First-principles data

Crystal; Space group; System; Functional; Remark; Result; experimental value
F₂Mn₂OSr₂Te₂; #139; -; DFT (LDA); doubtful: the gap is so narrow that the bands may be crossed or inverted; theoretical electronic band gap 0.1 eV; -
HgZn3Se3Te; R3m; -; PET-OMAD-S (machine-learned potential); -; incompressibility 55 GPa; -
MgNZr₃; #47; -1.2% (100) biaxial strain; optB88-vdW; -; mean density of states in a window of roughly ±0.2 eV centred on EF 0.557 states/eV per atom; -
hexagonal zinc metatitanate; -; uniaxially strained by +0.75% along [0001]; B3LYP; -; theoretical Eg (direct) 5.037 eV; unstrained ZnTiO3 (R-3): band gap 3.1 eV
BaCdAg2Zn; F222; -; DFT (r2SCAN); -; "density 7.023 g/cc; mean nearest-neighbour (NN) spacing 2.929 angstrom; cell length a 6.570 angstrom; b-axis lattice constant 6.573 angstrom; average distance from the Ag site to its 5 nearest neighbors 2.775 angstrom"; -
Al₂LuMgPt₂; #164; lattice fixed to that of MgLaPt₂Al₂; hybrid DFT (HSE06); -; theoretical electronic band gap 0.0 eV; -
MgHgS2; I-42d; -; DFT (r2SCAN); -; formation energy -0.9 eV atom⁻¹; -
As₂Ga₅InN₄; #1; -; DFT (r2SCAN); -; formation energy -0.3 eV atom⁻¹; -